DFT results

Task: estimate the rev-vdW-DF2 result for the band of the antisymmetric deformation of CH3 bonded to C (mixed with the scissor of CH2 bonded to C and N; antisymmetric deformation of CH3 bonded to N; 7 modes per cell) at the reacting site before the step O-H* + O-Hf(NEtMe)3* → (O)2Hf(NEtMe)2* + HNEtMe (earlier: Hf(NEtMe)4 binds at O-H and loses NEtMe as HNEtMe) on a-SiO<sub>2</sub> surface at a coverage of 4.1 OH/nm² (in-plane cell area of 1.5 nm²) (remark: not checked against measurements; one small patch, and a learned potential made the glass).
Answer: surface-normal component of the infrared intensity per cell 14 km/mol

Task: estimate the DFT (PBEsol) result for the band of the rock of NH2 bonded to Si (one mode per cell) at the reacting site after the step NH3(g) → NH2* + H* (at two bonded surface atoms (bare Si and bare Si)) on otherwise H-terminated Si(110) (in-plane cell area of 1.3 nm²) (remark: not checked against measurements; the product may have lower forms; rough, from few k-points).
Answer: integrated IR absorption intensity per cell, summed over both in-plane polarisations 140 km/mol